* gaseous InCl3(NH3), name: amminetrichloroindium: ωB97M-V without VV10//ωB97X-D3(BJ) μ 5.81 D
* gaseous MoH2(EtCp)2: PBE0-D3(BJ) dipole moment μ 0.92 D, orbital energy of the HOMO, ε_HOMO -4.83 eV, computed ΔE_HOMO-LUMO 4.58 eV, E_ZPE 783.3 kJ/mol, standard molar entropy at 298 K 504 J/(mol K)
* gaseous CF3Cl, name: chlorotrifluoromethane: ωB97M-V without VV10//ωB97X-D3(BJ) μ 0.49 D, rotationally averaged electronic polarisability in the static limit 4.74 Å3
* gaseous MoO2(Me-amd)2, Me-amd: N,N'-dimethylacetamidinato: PBE0-D3(BJ) dipole moment 6.18 D, highest occupied molecular orbital eigenvalue, ε_HOMO -6.14 eV, computed E_gap (HOMO-LUMO) 4.74 eV, vibrational zero-point energy 707.3 kJ/mol, standard molar entropy at 298 K 611 J/(mol K), harmonic vibrational frequency of the most intense IR band 1691 cm^-1
* two-atom system of uncharged Be and Xe in free space, most stable electronic state found, plus sign indicates excess positive charge on the Xe side: scalar-relativistic r²SCAN dipole moment at R = 2.6 Å 3.08 D, dipole moment at R = 2.8 Å 2.27 D, dipole moment at R = 3 Å 1.63 D, dipole moment at R = 3.25 Å 1.03 D, dipole moment at R = 3.5 Å 0.63 D, dipole moment at R = 3.75 Å 0.37 D
* gaseous Mo(C16H20)H2 (C16H20 has SMILES CC(C)(c1ccc[cH-]1)C(C)(C)c1ccc[cH-]1), from the crystal with space group C2/c, 4 formula units per primitive cell: rev-vdW-DF2 dipole moment μ 2.50 D, ⟨Mo–C⟩ 2.281 angstrom
* gaseous BiCl2(hmds), hmds: bis(trimethylsilyl)amido: PBE0-D3(BJ) dipole moment 4.18 D, highest occupied molecular orbital eigenvalue, ε_HOMO -7.27 eV, computed E_gap (HOMO-LUMO) 5.64 eV, vibrational zero-point energy 606.7 kJ/mol, standard molar entropy at 298 K 631 J/(mol K), harmonic vibrational frequency of the most intense IR band 887 cm^-1
* gaseous W(OMe)6: PBE0-D3(BJ) dipole moment 0.23 D, highest occupied molecular orbital eigenvalue, ε_HOMO -7.51 eV, computed E_gap (HOMO-LUMO) 5.98 eV, vibrational zero-point energy 663.2 kJ/mol, standard molar entropy at 298 K 613 J/(mol K), harmonic vibrational frequency of the most intense IR band 555 cm^-1
* an isolated pair of neutral Mo and Pd atoms, lowest electronic state found, positive if the Pd end is positive: scalar-relativistic r²SCAN dipole moment at R = 0.7 Å -3.41 D, dipole moment at R = 0.8 Å -3.24 D, dipole moment at R = 0.9 Å -3.47 D, dipole moment at R = 1 Å -3.67 D, dipole moment at R = 1.1 Å -3.72 D, dipole moment at R = 1.2 Å -0.20 D
* two-atom system of uncharged O and Xe in free space, most stable electronic state found, plus sign indicates excess positive charge on the Xe side: scalar-relativistic r²SCAN dipole moment at R = 1.1 Å -0.50 D, dipole moment at R = 1.2 Å 0.29 D, dipole moment at R = 1.3 Å 1.04 D, dipole moment at R = 1.4 Å 1.72 D, dipole moment at R = 1.5 Å 2.31 D, dipole moment at R = 1.6 Å 2.81 D
* gaseous GaCl(NH3), name: amminechlorogallium: ωB97M-V without VV10//ωB97X-D3(BJ) μ 4.49 D
* gaseous Ca(guan)2, guan: N,N'-diisopropyl-2-dimethylamidoguanidinato: PBE0-D3(BJ) dipole moment 0.13 D, highest occupied molecular orbital eigenvalue, ε_HOMO -5.40 eV, computed E_gap (HOMO-LUMO) 5.09 eV, vibrational zero-point energy 1517.7 kJ/mol, standard molar entropy at 298 K 834 J/(mol K), harmonic vibrational frequency of the most intense IR band 1530 cm^-1
* two-atom system of uncharged He and Ru in free space, most stable electronic state found, plus sign indicates excess positive charge on the Ru side: scalar-relativistic r²SCAN dipole moment at R = 0.7 Å 1.28 D, dipole moment at R = 0.8 Å 1.24 D, dipole moment at R = 0.9 Å 1.14 D, dipole moment at R = 1 Å 1.03 D, dipole moment at R = 1.1 Å 0.93 D, dipole moment at R = 1.2 Å 0.83 D
* gaseous Co(iPr-amd)3, iPr-amd: N,N'-diisopropylacetamidinato: PBE0-D3(BJ) dipole moment 0.39 D, highest occupied molecular orbital eigenvalue, ε_HOMO -5.16 eV, computed E_gap (HOMO-LUMO) 4.81 eV, vibrational zero-point energy 1936.5 kJ/mol, standard molar entropy at 298 K 936 J/(mol K), harmonic vibrational frequency of the most intense IR band 1621 cm^-1
* gaseous Si(OSiH3)3(SCH2CH3): ωB97X-D3(BJ) dipole moment μ 1.53 D
* gaseous In(tBu)2, name: bis(tert-butyl)indium: ωB97M-V without VV10//ωB97X-D3(BJ) μ 0.26 D